DFT results

r²SCAN predicts that CsMn2AsS (I4mm) has a net moment of 0.00 μB per atom.

r²SCAN gives Ru2PaSi2 (#139) (remark: the magnetic order is undecided) a net moment of 0.06 μB per atom.

HSE06 predicts that Pd3Ag2O4 (#191) has a net moment of 0.00 μB per atom.

r²SCAN+rVV10 predicts that N3S3Cl3 (#11) has a net moment of 0.00 μB per atom.

HSE06 gives SrLi2GeO4 (#7) a net moment of 0.00 μB per atom.

r²SCAN predicts that SnLi5 (#71) has a net moment of 0.14 μB per atom.

r²SCAN gives Al2Ta6O11 (P-3m1) a net moment of 0.00 μB per atom.

PBE gives Sn2V (#70) a net moment of 0.00 μB per atom.

r²SCAN gives Zr6Fe17Ir6 (Fm-3m) a net moment of 1.58 μB per atom.

r²SCAN gives NpCuCsSe2S (#63) a net moment of 0.50 μB per atom.

r²SCAN+U predicts that AlFe4CoO8 (#160) has a net moment of 0.57 μB per atom.

r²SCAN gives brownmillerite-type Fe2Sr2O5 (#46) a net moment of 0.00 μB per atom.